Computed values

crystal & system & theory & remark & result \\
\hline
indium gallium oxide (amorphous, 1 In per 1 Ga) & Ga atom (with a share of the trapped electrons; neighbours O at 1.85, 1.89 and 1.96 Å; nearest metal In at 2.63 Å; 1.43 Å from the defect) at an O vacancy (charge 0; the missing O was bonded to 1 In and 2 Ga; nearest metals Ga at 1.4 Å, In at 1.9 Å, Ga at 2.2 Å, In at 3.6 Å and Ga at 3.7 Å) & HSE06 on r2SCAN geometries & such values missed their lab check; a learned potential made the glass & nuclear quadrupole coupling constant C_Q of ⁷¹Ga 24.5 MHz; EFG asymmetry parameter η 0.60 \\
Ta(110) (clean surface) & C atom (in C8H13Pt; bonded to 3 H and Pt, and to 2 Ta of the surface) of reacted Pt(MeCp)Me3 (split into C8H13Pt (on Ta) and CH3 (on Ta)), coverage 0.81 per nm² & RPBE ΔSCF on r2SCAN+rVV10 geometries & not checked against measurements; other products may be lower & C 1s XPS chemical shift vs. C bonded to 3 H and Pt in gas-phase (MeCp)PtMe3 (adsorbate-free surface work function added) -0.53 eV \\